First-principles data

Compound & Case & Method & Remark & Harmonic-oscillator adsorption free energy at 10 Pa, 200 °C [eV] & Harmonic-oscillator adsorption free energy at 10 Pa, 300 °C [eV] & Harmonic-oscillator adsorption free energy at 10 Pa, 400 °C [eV] \\
\hline
CHCNH$_{2}$ adsorbed on Al/Cu-terminated θ-CuAl$_{2}$ (101) slab & - & optB88-vdW//rev-vdW-DF2 & the same calculation in rev-vdW-DF2 missed its lab check on binding energies & -1.15 & -0.87 & -0.60 \\
AlCpCl2 adsorbed on Al-terminated NiAl(100) & - & r2SCAN+rVV10//rev-vdW-DF2 & the same calculation in rev-vdW-DF2 missed its lab check on binding energies; an adsorbate's ring lies on the surface, and has nearly left its metal; some starts fell apart, so it may be short-lived & -1.81 & -1.50 & -1.19 \\
C$_{2}$H$_{4}$ adsorbed on the Hf/N termination of HfN(100) & - & r2SCAN+rVV10//rev-vdW-DF2 & the same calculation in rev-vdW-DF2 missed its lab check on binding energies & -0.32 & -0.07 & 0.17 \\
AlH2(Me-amd) adsorbed on Al/Cu-terminated η2-CuAl(001) (axes b < c < a) & Me-amd: N,N'-dimethylacetamidinate & optB88-vdW//rev-vdW-DF2 & the same calculation in rev-vdW-DF2 missed its lab check on binding energies & -0.83 & -0.48 & -0.14 \\